{"compound": "amorphous WO₃ surface bearing 4.1 OH groups per square nanometer, a model of the native oxide on W metal", "system": "reaction Mo(MeCp)(CO)2(NO) → Mo(MeCp)(CO)(NO)* + CO (Mo(MeCp)(CO)2(NO) = dicarbonyl(methylcyclopentadienyl)(nitrosyl)molybdenum), 1.46 nm² cell, gas at 10 Pa", "method": "transition-state theory on optB88-vdW//r2SCAN+rVV10", "remark": "r2SCAN+rVV10 missed its lab check on sticking probabilities; a lower path may exist; one patch of a glass that a learned potential made; with estimated vibrations", "common logarithm of the forward reaction rate coefficient (per second, from the adsorbed state) at 250 °C": 0.7}
{"compound": "amorphous HfO₂ (6.7 OH/nm²) after the reaction O-H* + Ru(PhEt)(Et-chd) → O-Ru(PhEt)(Et-chd·H)*", "system": "reaction Ru(PhEt)(Et-chd·H)* + H2 → RuH(PhEt)(Et-chd·H)* + H* (with that H on an atom that held the fragment), 1.19 nm² cell, gas at 10 Pa", "method": "transition-state theory on ωB97M-V//r2SCAN+rVV10", "remark": "not checked against measurements; a lower path may exist; one patch of a glass that a learned potential made; the precursor's own reaction is doubtful; with estimated vibrations", "common logarithm of the forward reaction rate coefficient (per second, from the adsorbed state) at 250 °C": -2.3}
{"compound": "Ge(100)-(2×1), with one H on each dimer atom", "system": "reaction Si2H6 → SiH3* + SiH3*, 1.28 nm² cell, gas at 10 Pa", "method": "transition-state theory on rev-vdW-DF2//r2SCAN+rVV10", "remark": "this method missed its lab check on sticking probabilities; a lower path may exist; with estimated vibrations", "common logarithm of the forward reaction rate coefficient (per second, from the adsorbed state) at 250 °C": -9.3}
{"compound": "β-Si3N4(0001) with 6.0 OH and 6.0 NH per nm², carrying the product of Ru(chd)(CO)3 → Ru(chd)(CO)2* + CO", "system": "reaction Ru(chd)(CO)2* + H2 → Ru(chd)(CO)(H2)* + CO, 1.50 nm² cell, gas at 10 Pa", "method": "transition-state theory on optB88-vdW//r2SCAN+rVV10", "remark": "not checked against measurements; the reference surface relaxed to a lower form; the slab has a lower form; with estimated vibrations", "common logarithm of the forward reaction rate coefficient (per second, from the adsorbed state) at 250 °C": -4.9}
{"compound": "Al₂O₃ (amorphous, 7.2 surface F per nm²)", "system": "reaction [C5H15NSi]* + HfCl4 → [C5H15NSi]·HfCl4 at a full inhibitor layer of (dimethylamino)trimethylsilane (bound by SiMe3(NMe2) → SiMe3(NMe2)*; 0.9 per nm²), 1.11 nm² cell, gas at 10 Pa", "method": "transition-state theory on optB88-vdW//r2SCAN+rVV10", "remark": "not checked against measurements; one patch of a glass that a learned potential made; the slab has a lower form; with estimated vibrations", "common logarithm of the forward reaction rate coefficient (per second, from the adsorbed state) at 250 °C": -11.5}
{"compound": "OH-terminated amorphous SiO₂ (4.1 OH nm⁻²)", "system": "reaction O-[C3H9Si]* + LaCp3 → O-La(C5H5)2* + [C3H9Si]C5H5 (LaCp3 = tris(cyclopentadienyl)lanthanum) at a full inhibitor layer of (dimethylamino)trimethylsilane (bound by SiMe3(NMe2) + H* → SiC3H9* + C2H7N; 2.8 per nm²), less one molecule per cell,, 1.45 nm² cell, gas at 10 Pa", "method": "transition-state theory on optB88-vdW//r2SCAN+rVV10", "remark": "not checked against measurements; one patch of a glass that a learned potential made; the slab has a lower form; with estimated vibrations", "common logarithm of the forward reaction rate coefficient (per second, from the adsorbed state) at 250 °C": -17.7}
{"compound": "clean tungsten (110) surface", "system": "reaction WF6 → WF5* + F* at a full inhibitor layer of aniline (bound by aniline → C6H6N* + ½ H2; 2.7 per nm²), 1.48 nm² cell, gas at 10 Pa", "method": "transition-state theory on rev-vdW-DF2//r2SCAN+rVV10", "remark": "not checked against measurements; from a constrained structure, not a true saddle; the adsorbed precursor is ionized, so this holds only at about one per cell; the inhibitors move aside, over an unknown barrier; the top may be a constrained point on the way into the layer; with estimated vibrations", "common logarithm of the forward reaction rate coefficient (per second, from the adsorbed state) at 400 °C": 8.3}
{"compound": "native cobalt oxide, modelled as wurtzite CoO(0001) with 5.7 bridging OH/nm²", "system": "reaction Ru(tmm)(CO)3 → Ru(tmm)(CO)2* + CO (Ru(tmm)(CO)3 = tricarbonyl(trimethylenemethane)ruthenium) at a full inhibitor layer of aniline (bound by aniline + OH* → C6H6N* + H2O; 3.6 per nm²), less one molecule per cell,, 1.40 nm² cell, gas at 10 Pa", "method": "transition-state theory on optB88-vdW//r2SCAN+rVV10", "remark": "not checked against measurements; from a constrained structure, not a true saddle; this method nearly closes the oxide's gap; with estimated vibrations", "common logarithm of the forward reaction rate coefficient (per second, from the adsorbed state) at 250 °C": 3.0}
{"compound": "hydroxylated monoclinic ZrO2(-111), with 4.5 bridging OH per nm², carrying the product of O-H* + MoO2(acac)2 → O-MoO2(acac)* + Hacac", "system": "reaction MoO2(acac)* + H2 → MoHO(OH)(acac)*, 1.33 nm² cell, gas at 10 Pa", "method": "transition-state theory on ωB97M-V//r2SCAN+rVV10", "remark": "not checked against measurements; with estimated vibrations", "common logarithm of the forward reaction rate coefficient (per second, from the adsorbed state) at 250 °C": -4.0}
{"compound": "TiN(100) (clean surface)", "system": "reaction Mo(cht)(CO)3 → C10H7MoO3* + H* (by C-H scission, on the surface's metal atoms; Mo(cht)(CO)3 = tricarbonyl(cycloheptatriene)molybdenum) at a full inhibitor layer of ethanol (bound by EtOH → C2H5O* + ½ H2; 6.7 per nm²), less one molecule per cell,, 1.78 nm² cell, gas at 10 Pa", "method": "transition-state theory on rev-vdW-DF2//r2SCAN+rVV10", "remark": "not checked against measurements; with estimated vibrations", "common logarithm of the forward reaction rate coefficient (per second, from the adsorbed state) at 250 °C": -13.0}
{"compound": "clean copper (111) surface", "system": "reaction [C3H7O]* + HfCp(NMe2)3 → NMe2* + [C3H7O]Hf(C5H5)(NMe2)2 (HfCp(NMe2)3 = (cyclopentadienyl)tris(dimethylamido)hafnium) at a full inhibitor layer of isopropanol (bound by iPrOH → C3H7O* + ½ H2; 3.4 per nm²), 1.48 nm² cell, gas at 10 Pa", "method": "transition-state theory on optB88-vdW//r2SCAN+rVV10", "remark": "not checked against measurements; an unconfirmed saddle; with estimated vibrations", "common logarithm of the forward reaction rate coefficient (per second, from the adsorbed state) at 250 °C": -4.0}
{"compound": "H-terminated Si₀.₅Ge₀.₅(100)-(2×1) (one H per dimer atom)", "system": "reaction Si-H* + HfCp(NMe2)3 → Si-Hf(C5H5)(NMe2)2* + HNMe2 (HfCp(NMe2)3 = (cyclopentadienyl)tris(dimethylamido)hafnium), 1.22 nm² cell, gas at 10 Pa", "method": "transition-state theory on optB88-vdW//r2SCAN+rVV10", "remark": "r2SCAN+rVV10 missed its lab check on sticking probabilities; one random arrangement of the alloy; with estimated vibrations", "common logarithm of the forward reaction rate coefficient (per second, from the adsorbed state) at 250 °C": 6.8}
{"compound": "clean ruthenium (0001) surface", "system": "reaction [C8H20NSi]* + Ru(EtCp)2 → EtCp* + [C8H20NSi]Ru(EtCp)* (Ru(EtCp)2 = bis(ethylcyclopentadienyl)ruthenium) at a full inhibitor layer of (tert-butyl)(dimethylamino)dimethylsilane (bound by SiMe2(tBu)(NMe2) → SiC8H20N* + ½ H2; 1.9 per nm²), 1.57 nm² cell, gas at 10 Pa", "method": "transition-state theory on optB88-vdW//r2SCAN+rVV10", "remark": "not checked against measurements; from a constrained structure, not a true saddle; with estimated vibrations", "common logarithm of the forward reaction rate coefficient (per second, from the adsorbed state) at 250 °C": -40.9}
{"compound": "ZnO(0001) (wurtzite, hydroxylated, bridging OH 5.6/nm²)", "system": "reaction Hf(NMe2)4 → Hf(NMe2)3* + NMe2* (Hf(NMe2)4 = tetrakis(dimethylamido)hafnium) at a full inhibitor layer of (dimethylamino)trimethylsilane (bound by SiMe3(NMe2) + H* → SiC3H9* + C2H7N; 2.8 per nm²), less one molecule per cell,, 1.44 nm² cell, gas at 10 Pa", "method": "transition-state theory on rev-vdW-DF2//r2SCAN+rVV10", "remark": "not checked against measurements; a lower path may exist; a surface atom is drawn up, over an unknown barrier; from a constrained structure, not a true saddle; the polar slab has an unscreened field; the top may be a constrained point on the way into the layer; with estimated vibrations", "common logarithm of the forward reaction rate coefficient (per second, from the adsorbed state) at 250 °C": 0.1}
{"compound": "disordered RuO2 layer on Ru(0001), with 3.8 OH per nm² (a model of ruthenium's native oxide)", "system": "reaction Mo(NMe2)4 → C8H23MoN4* + H* (by C-H scission; Mo(NMe2)4 = tetrakis(dimethylamido)molybdenum), 1.57 nm² cell, gas at 10 Pa", "method": "transition-state theory on optB88-vdW//r2SCAN+rVV10", "remark": "r2SCAN+rVV10 missed its lab check on sticking probabilities; includes a change of the surface's moments; includes a rearrangement of the surface; its electronic state is in doubt; one patch of a glass that a learned potential made; with estimated vibrations", "common logarithm of the forward reaction rate coefficient (per second, from the adsorbed state) at 250 °C": 5.3}
{"compound": "bare cubic TaN(100), distorted", "system": "reaction Hf(OiPr)4 → Hf(OiPr)3* + OiPr* (Hf(OiPr)4 = tetraisopropoxohafnium), 1.54 nm² cell, gas at 10 Pa", "method": "transition-state theory on rev-vdW-DF2//r2SCAN+rVV10", "remark": "this method missed its lab check on sticking probabilities; a structure isn't fully relaxed; its electronic state is in doubt; the ideal slab's distortion is peculiar to this cell; with estimated vibrations", "common logarithm of the forward reaction rate coefficient (per second, from the adsorbed state) at 250 °C": -4.2}
{"compound": "clean C54-TiSi₂(001)", "system": "reaction Si-[C3H9Si]* + Hf(NMe2)4 → Si-Hf(NMe2)3* + [C3H9Si]NMe2* (Hf(NMe2)4 = tetrakis(dimethylamido)hafnium) at a full inhibitor layer of (dimethylamino)trimethylsilane (bound by SiMe3(NMe2) → SiC3H9* + C2H6N*; 1.3 per nm²), 1.57 nm² cell, gas at 10 Pa", "method": "transition-state theory on optB88-vdW//r2SCAN+rVV10", "remark": "not checked against measurements; the slab has a lower form; with estimated vibrations", "common logarithm of the forward reaction rate coefficient (per second, from the adsorbed state) at 250 °C": -9.3}
{"compound": "TiC(100) (clean surface)", "system": "reaction Ru(EtCp)2 → C14H17Ru* + H* (by C-H scission; Ru(EtCp)2 = bis(ethylcyclopentadienyl)ruthenium), 1.21 nm² cell, gas at 10 Pa", "method": "transition-state theory on rev-vdW-DF2//r2SCAN+rVV10", "remark": "this method missed its lab check on sticking probabilities; crowded by its periodic images; with estimated vibrations", "common logarithm of the forward reaction rate coefficient (per second, from the adsorbed state) at 250 °C": 4.1}
{"compound": "Mo(110), with half a layer of O in threefold hollows (2×1)", "system": "reaction MoCl5 → MoCl4* + Cl* at a full inhibitor layer of butanethiol (bound by BuSH → C4H9S* + ½ H2; 5.0 per nm²), 1.82 nm² cell, gas at 10 Pa", "method": "transition-state theory on rev-vdW-DF2//r2SCAN+rVV10", "remark": "not checked against measurements; each molecule is taken to wait as the bound ion; from a constrained structure, not a true saddle; the adsorbed precursor is ionized, so this holds only at about one per cell; with estimated vibrations", "common logarithm of the forward reaction rate coefficient (per second, from the adsorbed state) at 400 °C": -8.1}
{"compound": "amorphous Ta₂O₅ with 4.7 OH per nm² plus the O-MoOCl₃* groups left by O-H* + MoOCl₄ → O-MoOCl₃* + HCl", "system": "reaction MoOCl3* + H2 → MoHCl3(OH)*, 1.27 nm² cell, gas at 10 Pa", "method": "transition-state theory on ωB97M-V//r2SCAN+rVV10", "remark": "not checked against measurements; one patch of a glass that a learned potential made; the precursor's own reaction is doubtful; the slab has a lower form; with estimated vibrations", "common logarithm of the forward reaction rate coefficient (per second, from the adsorbed state) at 250 °C": -9.6}
{"compound": "amorphous MoO3 with 4.1 OH per nm² (a model of molybdenum's native oxide)", "system": "reaction O-H* + MoO2Cl2 → O-MoO2Cl* + HCl at a full inhibitor layer of ethanol (bound by EtOH + OH* → C2H5O* + H2O; 3.4 per nm²), 1.46 nm² cell, gas at 10 Pa", "method": "transition-state theory on rev-vdW-DF2//r2SCAN+rVV10", "remark": "not checked against measurements; from a constrained structure, not a true saddle; one patch of a glass that a learned potential made; with estimated vibrations", "common logarithm of the forward reaction rate coefficient (per second, from the adsorbed state) at 400 °C": 6.6}
{"compound": "clean platinum (111) surface", "system": "reaction [C4H7O]* + MoCl5 → Cl* + [C4H7O]MoCl4* at a full inhibitor layer of butanal (bound by butanal → C4H7O* + ½ H2; 5.4 per nm²), 1.67 nm² cell, gas at 10 Pa", "method": "transition-state theory on optB88-vdW//r2SCAN+rVV10", "remark": "not checked against measurements; an unconfirmed saddle; the adsorbed precursor is ionized, so this holds only at about one per cell; the reference layer relaxed to a lower form; with estimated vibrations", "common logarithm of the forward reaction rate coefficient (per second, from the adsorbed state) at 400 °C": -5.5}